Calculated properties

the gas-phase ion-pair formation e⁻ + AsH2Et → AsHEt⁺ + H⁻ + e⁻ was studied in B2GP-PLYP-D3(BJ)//ωB97X-D3(BJ) (remark: not checked against measurements), where its thermochemical threshold E_th(0 K) equals 10.44 eV.

the gas-phase dissociative ionization e⁻ + AlMe → Al⁺ + CH3 + 2 e⁻ was studied in r2SCAN-D4//ωB97X-D3(BJ) (remark: not checked against measurements), where its thermochemical threshold E_th(0 K) equals 8.96 eV.

the gas-phase dissociative electron attachment e⁻ + BCl2(OtBu) → BCl(OtBu) + Cl⁻ was studied in r2SCAN-D4//ωB97X-D3(BJ) (remark: not checked against measurements), where its thermochemical threshold E_th(0 K) equals 1.35 eV.

Within B2GP-PLYP-D3(BJ)//ωB97X-D3(BJ), the gas-phase ion-pair formation e⁻ + Y(vinyl)Cl2 → YCl2⁺ + C2H3⁻ + e⁻ (remark: not checked against measurements) is found to have a thermochemical threshold E_th(0 K) of 9.49 eV.

Within r2SCAN-D4//ωB97X-D3(BJ), the production of SH⁻ plus Ge(SH)2 by dissociative attachment of a free electron to vapor-phase Ge(SH)3 (remark: not checked against measurements) is found to have a thermochemical threshold E_th(0 K) of -0.76 eV.

Within r2SCAN-D4//ωB97X-D3(BJ), the gas-phase dissociative ionization e⁻ + SeMeBr → SeBr + CH3⁺ + 2 e⁻ (remark: not checked against measurements) is found to have a thermochemical threshold E_th(0 K) of 12.51 eV.

Within B2GP-PLYP-D3(BJ)//ωB97X-D3(BJ), the gas-phase dissociative ionization e⁻ + ScMe2 → ScMe + CH3⁺ + 2 e⁻ (remark: not checked against measurements) is found to have a thermochemical threshold E_th(0 K) of 12.33 eV.

Within PBE0-D3(BJ)//ωB97X-D3(BJ), the gas-phase dissociative ionization e⁻ + AlMe2(NCO) → AlMe(NCO) + CH3⁺ + 2 e⁻ (remark: not checked against measurements) is found to have a thermochemical threshold E_th(0 K) of 13.42 eV.

Within B2GP-PLYP-D3(BJ)//ωB97X-D3(BJ), the gas-phase dissociative ionization e⁻ + TiBr4 → TiBr3 + Br⁺ + 2 e⁻ (remark: not checked against measurements) is found to have a thermochemical threshold E_th(0 K) of 15.22 eV.

Within B2GP-PLYP-D3(BJ)//ωB97X-D3(BJ), the reaction ZrHCl(g) + e⁻ → ZrH⁺(g) + Cl⁻(g) + e⁻ (remark: not checked against measurements) is found to have a thermochemical threshold E_th(0 K) of 8.32 eV.

the gas-phase DEA reaction MoO2H + e⁻ → Mo(O)H⁻ + O was studied in ωB97M-V//ωB97X-D3(BJ) (remark: not checked against measurements; a ground state's spin is unsure), where its thermochemical threshold E_th(0 K) equals 5.09 eV.

the gas-phase dissociative ionization e⁻ + GaH(OiPr) → Ga(OiPr)⁺ + H + 2 e⁻ was studied in CCSD(T)//ωB97X-D3(BJ) (remark: not checked against measurements), where its thermochemical threshold E_th(0 K) equals 9.98 eV.

Within B2GP-PLYP-D3(BJ)//ωB97X-D3(BJ), the reaction PbOCl2(g) + e⁻ → PbCl2⁺(g) + O⁻(g) + e⁻ (remark: not checked against measurements) is found to have a thermochemical threshold E_th(0 K) of 9.42 eV.

the gas-phase dissociative ionization e⁻ + SiH2(OMe2) → SiH(OMe2)⁺ + H + 2 e⁻ was studied in ωB97M-V//ωB97X-D3(BJ) (remark: not checked against measurements), where its thermochemical threshold E_th(0 K) equals 9.12 eV.

Within ωB97M-V//ωB97X-D3(BJ), the gas-phase ion-pair formation e⁻ + SiMe2(OMe)2 → SiMe2(OMe)⁺ + OCH3⁻ + e⁻ (remark: not checked against measurements) is found to have a thermochemical threshold E_th(0 K) of 9.59 eV.

the gas-phase dissociative electron attachment e⁻ + SiH3(vinyl) → SiH2(vinyl)⁻ + H was studied in r2SCAN-D4//ωB97X-D3(BJ) (remark: not checked against measurements), where its thermochemical threshold E_th(0 K) equals 2.40 eV.

Within B2GP-PLYP-D3(BJ)//ωB97X-D3(BJ), the gas-phase EI fragmentation pathway BH2Br + e⁻ → BHBr + H⁺ + 2e⁻ (remark: not checked against measurements) is found to have a thermochemical threshold E_th(0 K) of 17.94 eV.

the gas-phase ion-pair formation e⁻ + SnH3(vinyl) → SnH3⁻ + C2H3⁺ + e⁻ was studied in r2SCAN-D4//ωB97X-D3(BJ) (remark: not checked against measurements), where its thermochemical threshold E_th(0 K) equals 9.85 eV.

the gas-phase EI fragmentation pathway NI2 + e⁻ → NI + I⁺ + 2e⁻ was studied in PBE0-D3(BJ)//ωB97X-D3(BJ) (remark: not checked against measurements), where its thermochemical threshold E_th(0 K) equals 11.67 eV.

Within ωB97M-V//ωB97X-D3(BJ), the gas-phase dissociative electron attachment e⁻ + BuPO3H2 → nBu⁻ + PO(OH)2 (parent molecule: butylphosphonic acid) (remark: not checked against measurements) is found to have a thermochemical threshold E_th(0 K) of 3.98 eV.

Within ωB97M-V//ωB97X-D3(BJ), the gas-phase dissociative electron attachment e⁻ + GeCl2(NMe2)2 → GeCl2(NMe2) + NMe2⁻ (remark: not checked against measurements) is found to have a thermochemical threshold E_th(0 K) of 2.53 eV.

Within B2GP-PLYP-D3(BJ)//ωB97X-D3(BJ), electron-impact dissociative attachment of CH3CF2 gas forming CH3CF and F⁻ (parent molecule: 1,1-difluoroethyl radical) (remark: not checked against measurements) is found to have a thermochemical threshold E_th(0 K) of 1.34 eV.

Within B2GP-PLYP-D3(BJ)//ωB97X-D3(BJ), the gas-phase dissociative ionization e⁻ + Et2S → CH3CH2SCH2CH2⁺ (rearranged) + H + 2 e⁻ (parent molecule: diethyl sulfide) (remark: not checked against measurements) is found to have a thermochemical threshold E_th(0 K) of 10.28 eV.

Within CCSD(T)//ωB97X-D3(BJ), the gas-phase dissociative electron attachment e⁻ + TiO → Ti + O⁻ (remark: not checked against measurements; some of this molecule's thresholds have a large triples correction; a ground state's spin is unsure) is found to have a thermochemical threshold E_th(0 K) of 5.43 eV.